Simulation summary

Calculations on Fe₆LiGe₃Si (R3m) (-3.6% uniaxial strain along [0001]) with PW91 (remark: doubtful: it includes the strain energy of another functional's geometry) yield an elastic strain energy of 8.410 meV per atom.